{"formula": "TiGa₄", "sg": "Cmcm", "xc": "r2SCAN", "net moment [μB per atom]": 0.00}
{"formula": "LiCoF₄", "sg": "I4₁md", "xc": "r2SCAN", "net moment [μB per atom]": 0.00}
{"formula": "Rb₂MoF₆", "sg": "I4/mmm", "xc": "r2SCAN+U", "calculated band gap [eV]": 2.00}
{"formula": "Zr2Fe3Ni", "sg": "R-3m", "xc": "r2SCAN", "largest atomic moment [μB]": 2.47, "magnetisation [T]": 0.00, "size of the spin polarisation at Fermi level [%]": 0.0, "lead of parallel spins over the best other order [meV per magnetic atom]": -57}